Calculated properties

hexagonal Ca<sub>3</sub>InN<sub>3</sub>(0001) slab (space group P6<sub>3</sub>/m), slab thickness = 5.0 Å by rMS-RPBEl → calculated lowest direct bandgap 1.291 eV
trigonal SrMg<sub>2</sub>P<sub>2</sub>(11-20) slab (space group P-3m1), slab thickness = 6.4 Å by DFT (PBEsol) → calculated lowest direct bandgap 1.136 eV